Simulation summary

r²SCAN gives tetragonal InNi₉Mn₂ in P4/mmm a μ0M of 1.00 T and a Fermi-level spin polarization of -29 %.

r²SCAN+U shifted to the HSE06 gap gives hexagonal Mo₃Ca₂O₈ in P6₃mc a long-wavelength limit of the optical refractive index n∞ of 2.15, a clamped-ion dielectric permittivity ε(∞) of 4.60, a refractive index at 589 nm of 2.27, a long-wavelength refractive-index anisotropy of 0.276, a birefringence (λ = 589 nm) of 0.424 and a threshold energy for direct absorption of 1 per micrometer of 1.86 eV.

HSE06 predicts that monoclinic TaAg₇S₆ in Cm has a calculated band-gap energy of 1.66 eV.

r²SCAN predicts that tetragonal CuPd₁₂Mn₃ in P4/mmm has a cell volume per atom of 14.7 Å^3/atom.

r²SCAN with spin–orbit coupling gives hexagonal YF₃ (yttrium(III) fluoride) in P6₃/mmc a spin-orbit-induced spin splitting in the valence band of 0.00 meV, a coefficient α of the SOC-induced valence-band spin splitting of 0.00 eV Å, a conduction-electron spin splitting of 0.00 meV and a CB spin-splitting coefficient α of 0.00 eV Å.

r²SCAN predicts that Sc5Co4Pd in P4/mmm has a net magnetization of 0.13 μ_B/atom.

r²SCAN gives Na2EuP4O12 in P4/nbm an average QTAIM atomic volume of Na of 8.5 Å3, an average QTAIM atomic volume of Eu of 18.0 Å3, an average QTAIM atomic volume of P of 2.9 Å3 and an average QTAIM atomic volume of O of 16.0 Å3.

r²SCAN predicts that tetragonal AuPdBa₄ in P4/mmm has a DOS at EF with SOC of 0.71 per eV per atom.